Computed values

* bixbyite In₂O₃ in Ia3̄, La_In defect, C2 site of the In sublattice, net charge +2, 1x10^20 defects per cm^3, ignoring scattering by free electrons and holes: PBEsol (partly with r2SCAN force constants) + T-matrix and Boltzmann transport (remark: the same calculation in r2SCAN missed its lab check on dopants that give free carriers; the defect's scattering is probably a little low; rough, as an atom is too loosely held to be harmonic) phonon thermal conductivity at room temperature with defect-induced force-constant changes but no mass difference 7.51 W m-1 K-1
* B1 N1 in F4̄3m, S_N–V_N pair, charge +1, spin 1/2, about Cs symmetry, nucleus: N with 4 B at 1.54 to 1.56 Å, 3.15 Å from the atom with the most spin, mean of 2 alike: r2SCAN on HSE06 geometries (remark: a lower, rearranged state exists; in a test radical the isotropic part was over 25% off the all-electron value) ¹⁴N isotropic hyperfine coupling constant 11.0 MHz, ¹⁴N anisotropic hyperfine constant b (A∥ = a + 2b) 1.27 MHz
* Pca2_1 ZrO₂ (100) slab in vacuum (6 cation layers), Mg-doped in the outermost cation plane, 1 Zr replaced and 1 O removed per 1×2 cell of 51 Å², no adsorbates, polar axis c: LDA on r2SCAN+rVV10 geometries (remark: the same calculation in r2SCAN+rVV10 missed its lab check; the doped film is only metastable; the doped film is only metastable with the dopants in the middle; includes a rearrangement of a face with the dopants in the middle) segregation energy relative to the film midplane, with E_seg < 0 meaning segregation is favourable -1.448 eV per Mg
* bare anatase TiO₂(101) surface, reaction Ti* + 4 CF3COOH(g) → Ti vacancy holding 4 H + Ti(CF3COO)4(g) at a top Ti atom (originally bonded to 5 O), 1.55 nm^2 surface supercell: ωB97M-V//r2SCAN+rVV10 (remark: r2SCAN+rVV10 missed its lab check on which materials etch; the last uptake includes an O atom's return to its site) overall reaction energy per atom removed -0.50 eV
* Ga at the hcp Ru Σ7 (213̄0)[0001] symmetric tilt GB, solute coverage of one atom per 0.61 nm²: RPBE (remark: only its sign in r2SCAN was checked against measurements; the host has moments that may be an artifact) solute-induced change in the work of separation per solute atom in the Rice-Wang model, lowest-energy site on either fracture surface (negative = embrittling) -1.11 eV
* orthorhombic PbZrO₃, Ag_Zr defect: DFT (r2SCAN) nearest-neighbor Ag-O distance (charge state +1) 2.04 Å, off-center displacement of Ag (charge state +1) 0.09 Å, nearest-neighbor Ag-O distance (charge state 0) 2.04 Å, off-center displacement of Ag (charge state 0) 0.06 Å, nearest-neighbor Ag-O distance (charge state -2) 2.15 Å, off-center displacement of Ag (charge state -2) 0.08 Å
* Al1 Ru1 in Pm3̄m, Rh_Al defect, chemical potentials bounded by the elemental phases or spontaneous vacancy formation, competing compounds not considered: optB86b-vdW on r2SCAN geometries (remark: not checked against measurements) heat of solution of bulk rhodium at the Ru-rich limit 0.91 eV, heat of solution of bulk rhodium at the Al-rich limit 2.17 eV
* bare rutile GeO2(110), reaction Ge(hfac)* + Hhfac(g) → Ge(hfac)2* + H* (on O) at a top Ge atom (originally bonded to 5 O), 1.43 nm² cell: rev-vdW-DF2//r2SCAN+rVV10 (remark: not checked against measurements; a state may be metastable; sensitive to the slab's thickness) ΔE_rxn for the ligand-uptake step 0.45 eV